{"compound": "GaAlBN₃", "space_group": "P3m1", "system": "at 6 GPa", "method": "r2SCAN meta-GGA", "V/N [Å³ per atom]": 9.0}
{"compound": "MnMoPAs", "space_group": "P3m1", "method": "DFT (PBEsol)", "remark": "not the ground state", "V/N [Å³ per atom]": 14.0}